First-principles data

crystal  space group  case  method  result
monoclinic Y6PtTe3S2  C2/m  bromine substitutional on tellurium (Br_Te) (site 1 of 2), substitution level 1/12  HSE06 hybrid DFT  energy of substitution 0.55 eV
CdSO4  Cmcm  F substituting for O (2-fold site), 1 in 24  r2SCAN meta-GGA  cell length a 5.412 Å; b 8.367 Å; cell length c 7.219 Å; average nearest-neighbor distance at the doped site 1.603 Å; volumetric strain based on volume per atom 3.596 %
orthorhombic Sr2RuCo3Ge4  C222  lead substitutional on germanium (Pb_Ge) (next to 4 Co), substitution level 1/12  SOGGA11  DOS within ~0.4 eV of E_F 0.629 states/eV per atom
triclinic Zn3CoTe4O12  P-1  -  HSE06 hybrid DFT  density ρ 6.487 g cm⁻³; mean nearest-neighbor separation 1.935 Å; cell length a 5.396 Å; b 6.003 Å; cell length c 7.568 Å; average distance from Co to its 6 nearest neighbors 2.172 Å